{"formula": "GaIn₄P₂Sb₃", "sg": "Imm2, no. 44", "xc": "PBE+D3(BJ)", "remark": "doubtful: it includes the strain energy of another functional's geometry", "energy of mixing from In4GaP5 and In4GaSb5 in the Imm2 structure [meV/atom]": 25.52}